First-principles data

compound & space group & method & theoretical E_gap [eV] \\
\hline
GaBAs2 & I-42d, tetragonal & HSE06 with spin-orbit coupling & 1.39 \\